Compound; System; Method; Remark; Free energy of reaction (each gas at 1 bar, 25 °C) [eV]; Free energy of reaction (each gas at 1 bar, 400 °C) [eV]; Free energy of reaction (each gas at 1 bar, 900 °C) [eV]
amorphous WO3 network; reaction W-O + H2O → W-OH + H-O of one molecule with one W-O bond, for one representative 1.94 Å W–O bond, attacked W coordinated by 6 O, leaving O by 2 W, W–O–W angle 121°; r²SCAN+rVV10; "this method missed its lab check on reaction energies; a learned potential made the glass; other bonds change too; its cells are open ones, with large voids; the search is unsure in glasses with a metal"; 0.73; 1.37; 2.18